Simulation summary

With r²SCAN+D3(BJ), we obtain for an isolated sheet of ZrTe2 (No. 166) (2 layers) a cleavage energy of 0.3 J/m².
With DFT-LDA, we obtain for an isolated sheet of 1T-PtSe2 (1 layer) a cleavage energy of 0.4 J/m².
Calculations on a sheet of ZrSnPtS6 (Cm) (1 layer) with r²SCAN+rVV10 yield a cleavage energy of 0.3 J/m².
Calculations on an isolated sheet of ZrBrCl (No. 160) (1 layer) with BEEF-vdW yield a cleavage energy of 0.2 J/m².
With r²SCAN+D3(BJ), we obtain for a sheet of HfSeTe (Cm) (2 layers) a cleavage energy of 0.3 J/m².
With r²SCAN+D3(BJ), we obtain for an isolated sheet of 3R-WS2 (No. 160) (4 layers) a cleavage energy of 0.5 J/m².
With r²SCAN+D3(BJ), we obtain for an isolated sheet of Pt2SnSe6 (No. 162) (2 layers) a cleavage energy of 0.3 J/m².
Calculations on an isolated sheet of ordered Sn0.5Ge0.5S0.5Se1.5 (No. 11) (2 layers) with MACE-MPA-0+D3(BJ) (machine-learned potential) yield a cleavage energy of 0.4 J/m².
With MACE-MPA-0+D3(BJ) (machine-learned potential), we obtain for an isolated sheet of UB2O6 (No. 15) (1 layer) a cleavage energy of 0.4 J/m².
Calculations on an isolated sheet of ordered SnS0.25Se1.75 (No. 8) (2 layers) with r²SCAN+D3(BJ) yield a cleavage energy of 0.3 J/m².
Calculations on a sheet of CoI3 (R-3) (2 layers) with r²SCAN+rVV10 yield a cleavage energy of 0.3 J/m².
With SevenNet-0+D3(BJ) (machine-learned potential), we obtain for a sheet of Sn3S2Se4 (C2/m) (2 layers) a cleavage energy of 0.3 J/m².